{"formula": "Ge1 Mg4 O8 Si1", "sg": "P3m1", "xc": "LDA", "electron effective mass m* [m_0]": 0.41}
{"formula": "Bi1 Cs2 F5 O1", "sg": "I4mm", "xc": "MACE-MPA-0 (machine-learned potential)", "remark": "doubtful: it relaxed to a cell whose proportions differ from the given one's by over 8%", "min. optical phonon freq. at Γ (imag. as negative) [cm^-1]": 22.30}
{"formula": "CoAl4", "sg": "I4/mmm", "xc": "PBEsol", "average volume per atom [Å³ per atom]": 14.3}
{"formula": "SnN", "sg": "P-62m", "xc": "HSE06", "theoretical band-gap energy [eV]": 0.00}
{"formula": "Ag", "case": "+3% biaxial strain in the (111) plane, other dimensions held", "xc": "HSEsol", "electronic density of states near the Fermi level (within about 0.2 eV) [states/eV per atom]": 0.242, "mean magnitude of the group velocity on the Fermi surface [10⁵ m/s]": 15.98}
{"formula": "ordered Cd0.5Hg0.5Se", "sg": "P3m1", "xc": "SevenNet-l3i5 (machine-learned potential)", "remark": "without LO-TO splitting", "highest-frequency Γ mode without LO–TO splitting [cm^-1]": 174}
{"formula": "Ba2Al4Si3Ge", "sg": "P-4m2", "xc": "AM05", "E_f [eV atom⁻¹]": -0.32}
{"formula": "Mg3 O4 V1", "sg": "P2/c", "xc": "PBEsol", "electron effective mass m* [m_0]": 0.37}